Relaxed structures from a DFT study of SiH2I adsorbed on Si-terminated HfSi(210) (axes b < c < a)

They can include metastable forms and reference structures, such as a clean host or a free molecule. Learned potentials proposed many of the starting structures, and made any amorphous part.

A slab (H2Hf24ISi25), relaxed in rev-vdW-DF2 with the first 20 atoms held:
52
Lattice="11.48 0 0 -4.7718 9.3161 0 0 0 22.5" pbc="T T F"
Si 0.788 1.233 6
Si 4.815 4.577 6
Si -1.598 5.891 6
Si 2.429 9.235 6
Hf 9.566 1.217 6.156
Hf 3.223 2.393 6.156
Hf 7.18 5.875 6.156
Hf 0.837 7.051 6.156
Hf 6.514 2.595 6.669
Hf 0.172 3.771 6.669
Hf 4.129 7.253 6.669
Hf -2.214 8.428 6.669
Si 4.923 0.411 6.825
Si 8.95 3.754 6.825
Si 2.537 5.069 6.825
Si 6.564 8.412 6.825
Si 2.329 3.303 8.543
Si 7.395 4.618 8.543
Si -0.057 7.961 8.543
Si 5.009 9.276 8.543
Hf 0.728 1.101 8.793
Hf 4.686 4.611 8.751
Hf -1.655 5.775 8.761
Hf 2.299 9.268 8.752
Hf 4.029 1.339 9.238
Hf 9.186 2.483 9.242
Hf 1.65 6.003 9.245
Hf 6.799 7.138 9.226
Si 6.458 2.521 9.345
Si 0.082 3.779 9.327
Si 4.074 7.18 9.357
Si -2.309 8.425 9.392
Si -0.139 2.143 11.233
Hf 2.255 3.341 11.186
Hf 7.38 4.524 11.176
Hf -0.131 7.992 11.186
Si 4.963 3.32 11.334
Si -2.521 6.742 11.338
Si 2.561 7.978 11.342
Hf 4.987 9.16 11.264
Hf 6.734 1.242 11.609
Hf -0.786 4.762 11.614
Hf 4.354 5.889 11.624
Hf 1.581 0.092 11.779
Si 4.016 1.2 12.045
Si 9.053 2.562 12.049
Si 6.672 7.107 11.989
Si 1.609 5.857 12.068
Si 10.907 0.926 13.434
H 5.028 9.115 13.444
H -0.822 1.858 14.562
I -3.26 9.02 14.723

A slab (H2Hf24ISi25), relaxed in rev-vdW-DF2 with the first 20 atoms held:
52
Lattice="11.48 0 0 -4.7718 9.3161 0 0 0 22.5" pbc="T T F"
Si 0.788 1.233 6
Si 4.815 4.577 6
Si -1.598 5.891 6
Si 2.429 9.235 6
Hf 9.566 1.217 6.156
Hf 3.223 2.393 6.156
Hf 7.18 5.875 6.156
Hf 0.837 7.051 6.156
Hf 6.514 2.595 6.669
Hf 0.172 3.771 6.669
Hf 4.129 7.253 6.669
Hf -2.214 8.428 6.669
Si 4.923 0.411 6.825
Si 8.95 3.754 6.825
Si 2.537 5.069 6.825
Si 6.564 8.412 6.825
Si 2.329 3.303 8.543
Si 7.395 4.618 8.543
Si -0.057 7.961 8.543
Si 5.009 9.276 8.543
Hf 2.307 9.291 8.728
Hf 0.739 1.112 8.756
Hf 4.689 4.609 8.758
Hf -1.648 5.772 8.757
Hf 4.035 1.345 9.244
Hf 9.175 2.494 9.245
Hf 1.643 5.992 9.216
Si 0.072 3.762 9.348
Hf 6.798 7.134 9.254
Si 6.46 2.527 9.418
Si 4.075 7.177 9.372
Si -2.313 8.422 9.35
Hf 2.239 3.365 11.176
Hf 7.379 4.551 11.194
Hf -0.162 8.012 11.178
Si 2.518 7.968 11.169
Hf 4.987 9.192 11.193
Si -0.146 2.095 11.348
Si -2.515 6.742 11.348
Si 4.956 3.336 11.374
Hf 1.587 0.099 11.625
Hf -0.792 4.755 11.622
Hf 4.34 5.949 11.737
Hf 6.755 1.205 11.81
Si 9.054 2.587 12.033
Si 1.587 5.888 12.041
Si 6.695 7.192 12.044
Si 3.962 1.225 12.056
H 3.984 6.745 13.642
Si 4.572 8.246 13.604
I 6.991 0.118 14.573
H 5.252 8.179 14.943

A slab (H2Hf24ISi25), relaxed in rev-vdW-DF2 with the first 20 atoms held:
52
Lattice="11.48 0 0 -4.7718 9.3161 0 0 0 22.5" pbc="T T F"
Si 0.788 1.233 6
Si 4.815 4.577 6
Si -1.598 5.891 6
Si 2.429 9.235 6
Hf 9.566 1.217 6.156
Hf 3.223 2.393 6.156
Hf 7.18 5.875 6.156
Hf 0.837 7.051 6.156
Hf 6.514 2.595 6.669
Hf 0.172 3.771 6.669
Hf 4.129 7.253 6.669
Hf -2.214 8.428 6.669
Si 4.923 0.411 6.825
Si 8.95 3.754 6.825
Si 2.537 5.069 6.825
Si 6.564 8.412 6.825
Si 2.329 3.303 8.543
Si 7.395 4.618 8.543
Si -0.057 7.961 8.543
Si 5.009 9.276 8.543
Hf 4.683 4.628 8.749
Hf 0.737 1.112 8.758
Hf -1.656 5.765 8.77
Hf 2.296 9.281 8.757
Hf 4.031 1.34 9.236
Hf 9.18 2.483 9.247
Hf 1.64 5.997 9.239
Si 0.075 3.762 9.35
Hf 6.784 7.134 9.274
Si -2.315 8.421 9.342
Si 6.448 2.534 9.354
Si 4.056 7.191 9.384
Hf 2.237 3.353 11.175
Hf 7.376 4.506 11.23
Hf -0.151 8.008 11.181
Hf 4.931 9.238 11.183
Si -0.14 2.087 11.339
Si 4.933 3.337 11.292
Si -2.523 6.757 11.338
Si 2.548 7.986 11.346
Hf 1.642 0.136 11.613
Hf 6.748 1.251 11.621
Hf -0.797 4.749 11.628
Hf 4.335 5.91 11.732
Si 1.576 5.858 12.047
Si 6.654 7.386 12.017
Si 4.018 1.223 12.062
Si 9.065 2.526 12.058
H 7.239 4.19 13.269
Si 6.948 5.71 13.629
I 4.585 5.508 14.703
H 7.785 6.003 14.83

A slab (H2Hf24ISi25), relaxed in rev-vdW-DF2 with the first 20 atoms held:
52
Lattice="11.48 0 0 -4.7718 9.3161 0 0 0 22.5" pbc="T T F"
Si 0.788 1.233 6
Si 4.815 4.577 6
Si -1.598 5.891 6
Si 2.429 9.235 6
Hf 9.566 1.217 6.156
Hf 3.223 2.393 6.156
Hf 7.18 5.875 6.156
Hf 0.837 7.051 6.156
Hf 6.514 2.595 6.669
Hf 0.172 3.771 6.669
Hf 4.129 7.253 6.669
Hf -2.214 8.428 6.669
Si 4.923 0.411 6.825
Si 8.95 3.754 6.825
Si 2.537 5.069 6.825
Si 6.564 8.412 6.825
Si 2.329 3.303 8.543
Si 7.395 4.618 8.543
Si -0.057 7.961 8.543
Si 5.009 9.276 8.543
Hf -1.632 5.763 8.732
Hf 0.737 1.112 8.769
Hf 4.688 4.615 8.751
Hf 2.297 9.274 8.753
Hf 4.029 1.352 9.244
Hf 9.183 2.485 9.248
Hf 1.643 5.998 9.236
Hf 6.791 7.151 9.226
Si 6.451 2.527 9.353
Si 0.078 3.773 9.405
Si 4.063 7.185 9.353
Si -2.304 8.428 9.363
Hf 2.26 3.347 11.189
Hf 7.376 4.525 11.183
Si -2.558 6.713 11.176
Hf -0.137 8.01 11.216
Hf 5.001 9.18 11.184
Si 2.583 7.979 11.345
Si -0.141 2.087 11.364
Si 4.969 3.352 11.355
Hf 6.742 1.248 11.624
Hf 4.366 5.912 11.623
Hf 1.616 0.065 11.705
Hf -0.831 4.772 11.796
Si 3.989 1.265 12.048
Si 1.639 5.847 12.028
Si 9.045 2.509 12.055
Si 6.682 7.186 12.053
H -0.077 7.915 13.22
Si -1.547 8.368 13.644
I -1.663 5.693 14.5
H -1.085 8.905 14.976

A slab (H2Hf24ISi25), relaxed in rev-vdW-DF2 with the first 20 atoms held:
52
Lattice="11.48 0 0 -4.7718 9.3161 0 0 0 22.5" pbc="T T F"
Si 0.788 1.233 6
Si 4.815 4.577 6
Si -1.598 5.891 6
Si 2.429 9.235 6
Hf 9.566 1.217 6.156
Hf 3.223 2.393 6.156
Hf 7.18 5.875 6.156
Hf 0.837 7.051 6.156
Hf 6.514 2.595 6.669
Hf 0.172 3.771 6.669
Hf 4.129 7.253 6.669
Hf -2.214 8.428 6.669
Si 4.923 0.411 6.825
Si 8.95 3.754 6.825
Si 2.537 5.069 6.825
Si 6.564 8.412 6.825
Si 2.329 3.303 8.543
Si 7.395 4.618 8.543
Si -0.057 7.961 8.543
Si 5.009 9.276 8.543
Hf 0.75 1.103 8.728
Hf 4.674 4.617 8.765
Hf -1.647 5.763 8.764
Hf 2.297 9.262 8.752
Hf 9.179 2.49 9.226
Hf 1.642 6.019 9.207
Hf 6.798 7.142 9.25
Hf 4.025 1.341 9.251
Si 6.47 2.508 9.32
Si -2.304 8.413 9.347
Si 0.072 3.774 9.382
Si 4.07 7.186 9.357
Si -0.189 2.016 11.196
Si 4.99 3.284 11.158
Hf 7.384 4.51 11.188
Hf -0.146 8.006 11.177
Hf 4.99 9.165 11.184
Hf 2.187 3.34 11.335
Si 2.588 8.015 11.32
Si -2.523 6.713 11.355
Hf 1.572 0.061 11.61
Hf 6.73 1.248 11.626
Hf 4.354 5.871 11.699
Hf -0.758 4.712 11.752
Si 9.045 2.501 12.039
Si 1.583 5.994 11.963
Si 3.984 1.175 12.073
Si 6.667 7.199 12.072
Si 3.926 3.765 13.329
H 4.39 5.295 13.635
I 0.66 3.615 14.118
H 4.395 3.178 14.619
